Calculated properties

Calculations on the gas-phase reaction CaEt2 → CaHEt + C2H4 with r2SCAN-D4//PBE0-D3(BJ) (remark: not checked against measurements) yield a ΔH_rxn at 298 K of 99.8 kJ/mol.

Calculations on the dissociation of adsorbed RuH2(PF3)4 to adsorbed RuH2(PF3)3 and PF3 on the Ru(0001) surface with CO preadsorbed at a coverage of 5.7 nm⁻² (surface cell area 1.59 nm²) with harmonic transition-state theory on optB88-vdW//rev-vdW-DF2 (remark: the same calculation in rev-vdW-DF2 missed its lab check on clean surfaces' barriers; further bonds break past the saddle) yield a log10 of the site-normalized backward rate constant in s⁻¹ at unit coverages, 300 °C of -4.7 and a base-10 logarithm of the reaction probability per incident gas molecule at 300 °C, if not blocked by the layer of 0.0.

With binary-encounter-Bethe (BEB) theory on Hartree-Fock orbitals with an ωB97M-V threshold, we obtain for gaseous SnF(OH)2 (name: fluorodihydroxotin) (remark: not checked against measurements) a total EI cross section (10 eV) of 0.0218 Å², a total EI cross section (12 eV) of 0.168 Å², a total EI cross section (15 eV) of 0.500 Å², a total EI cross section (20 eV) of 1.79 Å², a total EI cross section (30 eV) of 4.20 Å² and a total EI cross section (50 eV) of 6.47 Å².

Calculations on gaseous InBr3(PH3) with PBE0-D3(BJ) yield an electric dipole moment of 5.45 D, a highest occupied molecular orbital eigenvalue, ε_HOMO of -8.13 eV, a theoretical frontier orbital energy gap of 5.99 eV, a ZPE correction to the electronic energy of 75.4 kJ/mol, a standard molar entropy S°_m(298 K) of 443 J/(mol K) and a strongest IR band position (harmonic) of 962 cm-1.

With B2GP-PLYP-D3(BJ)//ωB97X-D3(BJ), we obtain for the gas-phase ion-pair formation e⁻ + MoO2Cl(NMe2) → MoO2Cl⁻ + NMe2⁺ + e⁻ (remark: not checked against measurements; a ground state's spin is unsure; the ion is taken intact, though it has a lower isomer) a thermochemical onset at 0 K of 10.42 eV.

With LAK with a full core hole on r2SCAN geometries, we obtain for an O atom (neighbours Ga at 1.82 Å (which has 4 O), Zn at 1.88 Å (4 O), In at 2.13 Å (6 O)) in amorphous In-Ga-Zn oxide (In:Ga:Zn = 2:1:2) (defect-free, quenched sample 2, 1 eV broadening, energy scale calibrated to ZnO's measured peak) (remark: not checked against measurements; a learned potential made the glass) an O K-edge XANES peak height (absolute cross section, peak 1 of 2) of 1.10 Mb and a peak absorption cross section at the oxygen K edge (2nd peak out of 2) of 0.99 Mb.

With LAK on r2SCAN geometries, we obtain for an O atom (bonded to 2 In and 1 Zn; 3.77 Å from the defect) at interstitial H (charge +1; as a hydroxyl; nearest metals Ga at 2.4 Å, Ga at 2.7 Å, In at 2.8 Å, Ga at 3.1 Å and Ga at 3.4 Å) in amorphous In-Ga-Zn oxide (In:Ga:Zn = 3:2:1) (remark: such values missed their lab check; a learned potential made the glass) an electric quadrupole coupling constant C_Q of the O-17 nucleus of 5.84 MHz.

With HSE06 ΔSCF on r2SCAN+rVV10 geometries, we obtain for an N atom (bonded to H and 2 C; donating an H bond to O) of intact adsorbed pyrrole on surface-hydroxylated m-HfO2(-111) (2.3 OH_t and 2.3 OH_br per nm²) (coverage = 0.76/nm2) (remark: its lab check passed, but had no case like this) a N 1s binding energy (referenced to the vacuum level of the adsorbate-free surface, calibrated to one measured line) of 405.17 eV.

Calculations on the F⁻-assisted Si–O hydrolysis step in the aqueous etching of SiO2 (modeled by the Si(OSiH3)2(OH)-OSiH3 cluster) (3 additional explicit H₂O, etchant at 1 mol L⁻¹, associative reaction path) with LC-ωPBE-D3(BJ)/SMD//B3LYP-D4 (remark: this method missed its lab check) yield a G(reactant complex) − G(separated reactants) at 25 °C of 24.2 kJ/mol, a first transition-state free energy referenced to the reactants at infinite separation (silicon–oxygen bond formation, 25 °C) of 63.2 kJ/mol, a Gibbs free energy of the first intermediate (adduct) relative to the separated reactants at 25 °C of 56.9 kJ/mol, a Gibbs free energy of TS2 (2 H transfers) relative to the separated reactants at 25 °C of 70.4 kJ/mol, a relative Gibbs energy of the adduct INT2 (25 °C, separated reactants as zero) of 62.6 kJ/mol and a Gibbs free energy change for forming the third intermediate (adduct) from the isolated reactants at 25 °C of 68.1 kJ/mol.

With B2GP-PLYP-D3(BJ)//ωB97X-D3(BJ), we obtain for the gas-phase dissociative ionization e⁻ + BBr3(thf) → BBr2(thf) + Br⁺ + 2 e⁻ (thf: tetrahydrofuran) (remark: not checked against measurements) a thermochemical onset at 0 K of 15.79 eV.

With r2SCAN+rVV10, we obtain for a Si atom (bonded to 3 C and Cl) of intact adsorbed SiMe3Cl on Co(0001) (clean surface) (coverage = 1.19/nm2) (remark: at best metastable, as a reacted form is lower) a shortest Si–C bond length of 1.85 Å, a largest bond length d(Si–C) of 1.86 Å, a bond length d(Si-Cl) of 2.13 Å and a vertical position with respect to the top non-H surface atom prior to adsorption of 3.9 Å.

With r2SCAN on HSE06 geometries, we obtain for a platinum interstitial defect in c-Si (charge +1, spin 1/2, about C2h symmetry, nucleus: Si with 4 Si at 2.32 to 2.37 Å, 3.91 Å from the atom with the most spin, mean of 4 alike) (remark: probably depends on the cell's size) a Voronoi atomic spin population ρ of 0.014 electrons.